DFT results

* theta-aluminium oxide [C2/m, No. 12], uniaxial strain ∥ [010]: -1%: r²SCAN calculated E_gap 5.6 eV; vs observed: unstrained Al2O3 (θ, C2/m): band gap = 7.4 eV